With transition-state theory on optB88-vdW//r²SCAN+rVV10, we obtain for the reaction HfCp(NMe2)3 → Hf(C5H5)(NMe2)2* + NMe2* (HfCp(NMe2)3 = (cyclopentadienyl)tris(dimethylamido)hafnium) at a full inhibitor layer of diethyl sulfide (bound by Et2S → C4H9S* + ½ H2; 2.7 per nm²), less one molecule per cell, on clean Cu(111) surface (A = 1.48 nm², P = 10 Pa) (remark: not checked against measurements; an unconfirmed saddle; the inhibitors move aside, over an unknown barrier; the product can fall back, so it assumes a further step that takes 1 s; with estimated vibrations) a log10 of the net rate per site in s⁻¹ at 150 °C, for this reaction in the absence of competing ones of -21.5, a log10 of the net rate per site in s⁻¹ at 250 °C, for this reaction in the absence of competing ones of -20.7 and a log10 of the net rate per site in s⁻¹ at 350 °C, for this reaction in the absence of competing ones of -20.1.